Calculated properties

At the r2SCAN+rVV10 level, a free-standing (111) slab of monoclinic (P21/c) ZrO2 with 5 cation layers (2×1 cell, bare) (remark: not checked against measurements) shows a surface energy σ (mean of both faces) of 1.6 J/m², an E_rel (reference: bulk monoclinic P21/c) of 482.1 meV per cation and an absolute difference in E_vac between the top and bottom surfaces of 0.00 eV.
At the LDA on r2SCAN+rVV10 geometries level, a free-standing (011) slab of monoclinic (P21/c) Hf0.5Zr0.5O2 with 8 cation layers (Hf and Zr in alternate planes, with 1 H2O taken up on each face per 38 Å² cell) (remark: the same calculation in r2SCAN+rVV10 missed its lab check) shows a surface energy σ (mean of both faces, relative to the crystal and free H2O at 0 K) of 0.7 J/m² and a total-energy change on adsorption per H2O added to the pristine slab (negative if stabilizing) of -2.367 eV.
At the one-shot HSE06 on r2SCAN+rVV10 orbitals and geometries level, a free-standing (101) film of 5 cation layers cut from tetragonal (P42/nmc) HfO2 (indexed on a 3.6 × 3.6 × 5.2 Å cell, with 4 × (O replaced by NH) on each face per 45 Å² cell) (remark: not checked against measurements; it may have no barrier to the lower form; only metastable) shows a surface energy σ (mean of both faces, relative to the crystal and free NH3 and H2O at 0 K) of 2.7 J/m², a ΔE vs. bulk m-phase (P21/c) and free NH3 and H2O at 0 K of 913.1 meV per cation and an E(products) − E(reactants) per O replaced by NH when the bare slab reacts with NH3 and liberates H2O of 1.055 eV.